Computed values

Task: estimate the PET-MAD-S 1.6 (machine-learned potential) result for LaIrPd [Imma, no. 74].
Answer: ΔEf -0.73 eV atom⁻¹